{"formula": "AlNb4Te4Se4", "sg": "F-43m", "xc": "r2SCAN+rVV10", "B0 [GPa]": 61}
{"formula": "YAuAl", "sg": "P-62m, no. 189", "xc": "r2SCAN", "PDOS(EF) of yttrium 4d orbitals per eV per atom of Y": 0.75, "PDOS(EF) of gold 5d orbitals per eV per atom of Au": 0.075, "PDOS(EF) of aluminum 3p orbitals per eV per atom of Al": 0.45}
{"formula": "SrSnSe3", "sg": "Pnma, no. 62", "xc": "r2SCAN+rVV10 shifted to the HSE06 gap", "theoretical absorption onset relative to the band gap [eV]": 0.54, "photon energy hν at the 10 per micron onset of direct absorption [eV]": 1.44, "absorption coefficient at 589 nm from direct transitions [per μm]": 14, "ideal solar cell efficiency for a 0.5 μm thick absorber with direct absorption only [%]": 14.5}
{"formula": "LaRuSn3", "sg": "Pm-3n, no. 223", "xc": "r2SCAN", "density of states at the Fermi energy [per eV per atom]": 0.54}
{"formula": "LaPdGeSi2", "sg": "I4mm", "xc": "r2SCAN", "EFG tensor eigenvalue Vzz for La [×10²¹ V/m²]": 0.44, "EFG asymmetry parameter η at the La site": 0.00, "La NQCC (absolute value) [MHz]": 2.19, "highest pure quadrupole resonance frequency of lanthanum [MHz]": 0.469, "EFG tensor eigenvalue Vzz for Pd [×10²¹ V/m²]": -0.03, "EFG tensor eigenvalue Vzz for Ge [×10²¹ V/m²]": -3.80}
{"formula": "La12Co6Sb", "sg": "Im-3, no. 204", "xc": "r2SCAN", "Co NQCC (absolute value) [MHz]": 43.8, "highest pure quadrupole resonance frequency of cobalt [MHz]": 9.38, "EFG tensor eigenvalue Vzz for Sb [×10²¹ V/m²]": 0.10, "EFG asymmetry parameter η at the Sb site": 0.35, "Sb NQCC (absolute value) [MHz]": 1.30, "highest pure quadrupole resonance frequency of antimony [MHz]": 0.382}
{"formula": "NbOsSb", "sg": "F-43m, no. 216", "xc": "r2SCAN", "modulus of rigidity (G) [GPa]": 79.5, "elastic modulus (E) [GPa]": 210, "Poisson's ratio ν": 0.32, "density [g/cm^3]": 11.3, "bulk modulus [GPa]": 196, "elastic anisotropy index Aᵁ": 0.00}
{"formula": "Y2Pt4Ga5", "sg": "Fmmm, no. 69", "xc": "r2SCAN", "Y 4d orbital occupancy per atom": 2.0, "DOS-weighted average of E − EF over occupied Y 4d states [eV]": -2.80, "Pt 5d orbital occupancy per atom": 9.0, "DOS-weighted average of E − EF over occupied Pt 5d states [eV]": -3.80, "Ga 4s orbital occupancy per atom": 1.0, "DOS-weighted average of E − EF over occupied Ga 4s states [eV]": -7.52}